{"formula": "NpB₆", "sg": "Pm3̄m", "xc": "DFT (PBE)", "largest atomic moment [μB]": 3.69, "magnetisation [T]": 0.00, "size of the spin polarisation at Fermi level [%]": 0.0, "lead of parallel spins over the best other order [meV per magnetic atom]": -177}
{"formula": "FeNiAc₂O₆", "sg": "Fm3̄m", "xc": "r2SCAN meta-GGA", "largest atomic moment [μB]": 3.29, "magnetisation [T]": 0.00, "size of the spin polarisation at Fermi level [%]": 0.0, "lead of parallel spins over the best other order [meV per magnetic atom]": -13.5}